{"formula": "cristobalite silica(100)", "sg": "P4_12_12", "case": "5.0 Å thick", "expt.": "SiO2 (amorphous): mean surface energy 0.259 J/m² (296 K, surface enthalpy, dried precipitated silica gel, heat of solution calorimetry)", "xc": "SevenNet-0+D3(BJ) (machine-learned potential)", "E_surf [J/m^2]": 0.82}
{"formula": "rhombohedral Ti4CN3(11-20)", "sg": "R-3m", "case": "6.0 Å thick", "xc": "PET-OMat-S (machine-learned potential)", "E_surf [J/m^2]": 2.84}
{"formula": "B2 YRh", "sg": "Pm-3m", "case": "(110) surface, 4.8 Å film", "xc": "MACE-MPA-0 (machine-learned potential)", "E_surf [J/m^2]": 1.04}
{"formula": "B2 HfCo", "sg": "Pm-3m", "case": "(110) surface, 11.0 Å film", "xc": "rev-vdW-DF2", "remark": "not the ground state; doubtful: it includes the strain energy of another functional's geometry", "E_surf [J/m^2]": 1.90}
{"formula": "tetragonal ZnMg4O5(110)", "sg": "I4/m", "case": "14.2 Å thick", "xc": "PBEsol", "E_surf [J/m^2]": 1.72}
{"formula": "Al", "sg": "Fm-3m", "case": "(111) surface, 9.2 Å film", "expt.": "Al (Fm-3m): mean surface energy 1.08 J/m² (solid at melting point)", "xc": "LDA", "remark": "doubtful: it includes the strain energy of another functional's geometry", "E_surf [J/m^2]": 1.01}
{"formula": "monoclinic CuAgCo(010)", "sg": "P2_1/m", "case": "6.7 Å thick", "xc": "PBE", "E_surf [J/m^2]": 1.19}
{"formula": "YAgTe2", "sg": "P-421m", "case": "(100) surface, 10.4 Å film", "xc": "PBEsol", "E_surf [J/m^2]": 0.53}
{"formula": "LiPbOI", "sg": "C2/m", "case": "(010) surface, 8.1 Å film", "xc": "MACE-MPA-0 (machine-learned potential)", "E_surf [J/m^2]": 0.22}
{"formula": "tiemannite (mercury selenide)", "case": "(110)-oriented surface, 10.9 Å thick", "xc": "rSCAN", "remark": "doubtful: it includes the strain energy of another functional's geometry", "E_surf [J/m^2]": 0.20}
{"formula": "rhombohedral HgCd2Be2Te5(11-20)", "sg": "R3m", "case": "8.6 Å thick", "xc": "PET-OMAD-S (machine-learned potential)", "E_surf [J/m^2]": 0.17}
{"formula": "gallium arsenide(110)", "case": "12.1 Å thick", "expt.": "surface energy 0.86 J/m² (zinc-blende, (110) face)", "xc": "PBEsol+D3(BJ)", "remark": "doubtful: it includes the strain energy of another functional's geometry", "E_surf [J/m^2]": 1.01}
{"formula": "Mn2Ru3", "sg": "Immm", "case": "(001) surface, 6.6 Å film", "xc": "PBE", "remark": "not the ground state", "E_surf [J/m^2]": 2.66}
{"formula": "monoclinic InSc4N5(100)", "sg": "C2/m", "case": "13.8 Å thick", "xc": "PBE", "remark": "doubtful: it includes the strain energy of another functional's geometry", "E_surf [J/m^2]": 3.28}
{"formula": "cubic potassium(110)", "sg": "Im-3m", "case": "7.5 Å thick", "expt.": "K (Im-3m): mean surface energy 0.12 J/m²", "xc": "WC", "remark": "doubtful: it includes the strain energy of another functional's geometry", "E_surf [J/m^2]": 0.11}
{"formula": "trigonal TaGeSi(0001)", "sg": "P3_212", "case": "11.1 Å thick", "xc": "PET-MAD-S 1.6 (machine-learned potential)", "E_surf [J/m^2]": 1.97}
{"formula": "tetragonal Zr2CN(100)", "sg": "P4/nmm", "case": "6.5 Å thick", "xc": "PBEsol", "E_surf [J/m^2]": 3.26}
{"formula": "orthorhombic PdPtSi2(100)", "sg": "Pmn2_1", "case": "7.1 Å thick", "xc": "PBEsol", "E_surf [J/m^2]": 1.69}
{"formula": "trigonal Al2Mg(0001)", "sg": "P-3m1", "case": "21.5 Å thick", "xc": "EAM (force field)", "E_surf [J/m^2]": 0.62}
{"formula": "D022 vanadium trialuminide(100)", "case": "5.6 Å thick", "xc": "r2SCAN", "remark": "doubtful: it includes the strain energy of another functional's geometry", "E_surf [J/m^2]": 2.04}
{"formula": "tetragonal Al4CuRu(100)", "sg": "I422", "case": "5.9 Å thick", "xc": "PET-OMAD-S (machine-learned potential)", "E_surf [J/m^2]": 1.85}
{"formula": "C40 niobium disilicide(0001)", "sg": "P6_222", "case": "6.6 Å thick", "xc": "PBEsol", "E_surf [J/m^2]": 2.51}
{"formula": "cubic niobium monoxide(110)", "sg": "Pm-3m", "case": "6.9 Å thick", "xc": "MACE-MPA-0 (machine-learned potential)", "E_surf [J/m^2]": 2.11}
{"formula": "orthorhombic iron diselenide(100)", "case": "11.7 Å thick", "xc": "PW91", "remark": "doubtful: it includes the strain energy of another functional's geometry", "E_surf [J/m^2]": 1.45}